Calculations on a-HfO2 (6.7 OH/nm²) with PBEsol ΔSCF on r²SCAN+rVV10 geometries (remark: its lab check passed, but had no case like this; one small patch, and a learned potential made the glass; its calibration, in a metal, may not carry over) yield a core-level Hf 4f7/2 binding energy (interior line, about 6 Å deep, from the vacuum level, calibrated to one measured line) of 20.19 eV.